Calculated properties

compound & space group & system & functional & remark & result \\
\hline
WAs & Pnma & - & MGGAC & - & reflectance R at λ = 589 nm 50.85 %; real part of the complex refractive index at 589 nm 3.519; extinction coefficient at 589 nm 2.867; real part of the complex refractive index at 193 nm 2.369; extinction coefficient at 193 nm 2.565 \\
ScBi2SeS3Cl & Cm & +1.5% biaxial strain in the (001) plane, other dimensions held & PET-OMat-S+D3(BJ) (machine-learned potential) & doubtful: it relaxed to a cell whose proportions differ from the given one's by over 8% & strain-induced change in total energy 4.136 meV per atom; mean in-plane normal stress in the tension-positive convention 1.841 GPa \\